Crystal & Space group & Functional & Remark & Enthalpy of formation [eV/atom] \\
\hline
V2PdN & R3m & BLYP & - & -0.67 \\
tetragonal titanium tantalum antimonide (TiTaSb) & I4/mmm & hybrid DFT (HSE06) & - & -0.42 \\
orthorhombic SnGeSiN4 & Imma & DFT (r2SCAN) & - & -0.17 \\
orthorhombic intermetallic AgAl7 & Cmmm & PET-OMAD-S (machine-learned potential) & - & 0.02 \\
tetragonal Cd2SbI & I-42d & DFT (LDA) & - & -0.30 \\
rhombohedral scandium aluminum nitride (Sc3Al2N5) & R-3m & DFT-PBEsol & - & -1.72 \\
monoclinic Ga2SeS & P2/m & DFT (LDA) & - & -0.66 \\
Sc4As3S & Cmmm & DFT (LDA) & doubtful: it includes the strain energy of another functional's geometry & -1.64 \\
SrPtO3 & Cmcm & r2SCAN+D3(BJ)-ATM & - & -1.76 \\
monoclinic Al2InGaTe2SeS & Cm & rVV10 & - & -0.52 \\
trigonal intermetallic MgLaPt2Al2 & P-3m1 & SevenNet-l3i5 (machine-learned potential) & - & -0.96 \\
trigonal In5GaSb5As & P3m1 & hybrid DFT (HSE06) & doubtful: it includes the strain energy of another functional's geometry & -0.23 \\